DFT-r2SCAN predicts that NbTaO5 (Cc, #9) (at 600 K) has a frequency at which the normalised accumulated lattice thermal conductivity reaches 50% of 67 cm-1 and a frequency at which the normalised accumulated lattice thermal conductivity reaches 90% of 305 cm-1.